First-principles data

TiSi2 [Cmcm], Mg migration by the vacancy mechanism, on Si's site, paired with a vacancy of Si, axes a < c < b by r2SCAN (remark: this method missed its lab check) → activation energy of diffusion at a fixed vacancy concentration 0.80 eV
TiN [Fm-3m], Be migration by the vacancy mechanism, on N's site, paired with a vacancy of N by r2SCAN (remark: this method missed its lab check) → activation energy of diffusion at a fixed vacancy concentration 2.38 eV
PtAl2 (platinum dialuminide) [Fm-3m], Co diffusion via vacancies, replacing aluminum, with an aluminum-site vacancy as its partner by PBEsol on r²SCAN geometries (remark: the same calculation in r2SCAN missed its lab check) → activation energy of diffusion at a fixed vacancy concentration 1.04 eV
TiC (titanium(IV) carbide) [Fm-3m], Be diffusion via vacancies, replacing carbon, with a carbon-site vacancy as its partner by r2SCAN (remark: this method missed its lab check) → activation energy of diffusion at a fixed vacancy concentration 1.97 eV
TaN (tantalum(III) nitride) [P-62m], Cu diffusion via vacancies, replacing tantalum, with a tantalum-site vacancy as its partner by PBEsol on r²SCAN geometries (remark: the same calculation in r2SCAN missed its lab check; may not be converged with the cell's size) → activation energy of diffusion at a fixed vacancy concentration 4.00 eV
VN (vanadium(III) nitride) [P-6m2], Nb diffusion via vacancies, replacing vanadium, with a vanadium-site vacancy as its partner by PBEsol on r²SCAN geometries (remark: the same calculation in r2SCAN missed its lab check) → activation energy of diffusion at a fixed vacancy concentration 2.41 eV
Ti2AlC (titanium aluminum carbide) [P6_3/mmc], Fe diffusion via vacancies, replacing aluminum, with an aluminum-site vacancy as its partner by RPBE on r²SCAN geometries (remark: the same calculation in r2SCAN missed its lab check) → activation energy of diffusion at a fixed vacancy concentration 0.68 eV
Ru2Al3 intermetallic [I4/mmm], Ge diffusion via vacancies, from substitutional Ge on the Ru sublattice plus an Ru vacancy, the most stable pair having Ge on an Al site by r2SCAN (remark: this method missed its lab check; an upper bound) → activation energy of diffusion at a fixed vacancy concentration 2.67 eV
NiSi (nickel monosilicide) [Pnma], Rh diffusion via vacancies, Rh on an Si site next to an Si vacancy, the lowest-energy complex having Rh shifted to Ni's site, axis order b < a < c by RPBE on r²SCAN geometries (remark: the same calculation in r2SCAN missed its lab check; may not be converged with the cell's size; an upper bound) → activation energy of diffusion at a fixed vacancy concentration 0.71 eV
Ta2C (ditantalum carbide) [P-3m1], Ga diffusion via vacancies, replacing tantalum, with a tantalum-site vacancy as its partner by RPBE on r²SCAN geometries (remark: the same calculation in r2SCAN missed its lab check) → activation energy of diffusion at a fixed vacancy concentration 2.77 eV
RuAl (ruthenium monoaluminide) [Pm-3m], W diffusion via vacancies, from substitutional W on the Ru sublattice plus an Ru vacancy, the most stable pair having W on an Al site by PBEsol on r²SCAN geometries (remark: the same calculation in r2SCAN missed its lab check; an upper bound) → activation energy of diffusion at a fixed vacancy concentration 2.03 eV
Mo2C [Pbcn], V migration by the vacancy mechanism, on Mo's site, paired with a vacancy of Mo, axes a < c < b by PBEsol on r²SCAN geometries (remark: the same calculation in r2SCAN missed its lab check; a structure wasn't relaxed in its final electronic state) → activation energy of diffusion at a fixed vacancy concentration 2.67 eV
TaB2 (tantalum diboride) [P6/mmm], Ag diffusion via vacancies, replacing tantalum, with a tantalum-site vacancy as its partner by RPBE on r²SCAN geometries (remark: the same calculation in r2SCAN missed its lab check; an upper bound) → activation energy of diffusion at a fixed vacancy concentration 5.33 eV
IrSi (iridium monosilicide) [Pnma], In diffusion via vacancies, Si sublattice, paired with V_Si, lattice parameters b < a < c by PBEsol on r²SCAN geometries (remark: the same calculation in r2SCAN missed its lab check; an upper bound) → activation energy of diffusion at a fixed vacancy concentration 1.19 eV
MoC (molybdenum monocarbide) [P-6m2], Rh diffusion via vacancies, replacing carbon, with a carbon-site vacancy as its partner by PBEsol on r²SCAN geometries (remark: the same calculation in r2SCAN missed its lab check; an upper bound) → activation energy of diffusion at a fixed vacancy concentration 1.79 eV
RhSi (rhodium monosilicide) [Pnma], Be diffusion via vacancies, Si sublattice, paired with V_Si, lattice parameters b < a < c by RPBE on r²SCAN geometries (remark: the same calculation in r2SCAN missed its lab check) → activation energy of diffusion at a fixed vacancy concentration 0.68 eV
ScAl intermetallic [Pm-3m], Ta diffusion via vacancies, replacing aluminum, with an aluminum-site vacancy as its partner by PBEsol on r²SCAN geometries (remark: the same calculation in r2SCAN missed its lab check; the whole cell distorts, so it may depend on the cell's size; an upper bound) → activation energy of diffusion at a fixed vacancy concentration 2.87 eV
NbN (niobium(III) nitride) [P-6m2], Sb diffusion via vacancies, replacing niobium, with a niobium-site vacancy as its partner by optB86b-vdW on r²SCAN geometries (remark: the same calculation in r2SCAN missed its lab check) → activation energy of diffusion at a fixed vacancy concentration 2.70 eV
IrO2 (iridium(IV) oxide) [P4_2/mnm], Os diffusion via vacancies, replacing iridium, with an iridium-site vacancy as its partner by optB86b-vdW on r²SCAN geometries (remark: the same calculation in r2SCAN missed its lab check) → activation energy of diffusion at a fixed vacancy concentration 4.51 eV
NbSi2 (niobium disilicide) [P6_222], Ag diffusion via vacancies, replacing silicon, with a silicon-site vacancy as its partner by PBEsol on r²SCAN geometries (remark: the same calculation in r2SCAN missed its lab check) → activation energy of diffusion at a fixed vacancy concentration 0.74 eV
Ti2AlN (titanium aluminum nitride) [P6_3/mmc], La diffusion via vacancies, replacing aluminum, with an aluminum-site vacancy as its partner by optB86b-vdW on r²SCAN geometries (remark: the same calculation in r2SCAN missed its lab check) → activation energy of diffusion at a fixed vacancy concentration 0.10 eV
Mo3Si [Pm-3n], Sn migration by the vacancy mechanism, on Mo's site, paired with a vacancy of Mo by optB86b-vdW on r²SCAN geometries (remark: the same calculation in r2SCAN missed its lab check; an upper bound) → activation energy of diffusion at a fixed vacancy concentration 1.72 eV
NbB2 [P6/mmm], Re migration by the vacancy mechanism, on Nb's site, paired with a vacancy of Nb by RPBE on r²SCAN geometries (remark: the same calculation in r2SCAN missed its lab check) → activation energy of diffusion at a fixed vacancy concentration 4.77 eV
IrAl intermetallic [Pm-3m], Sc diffusion via vacancies, replacing iridium, with an iridium-site vacancy as its partner by PBEsol on r²SCAN geometries (remark: the same calculation in r2SCAN missed its lab check; may not be converged with the cell's size; an upper bound) → activation energy of diffusion at a fixed vacancy concentration 4.57 eV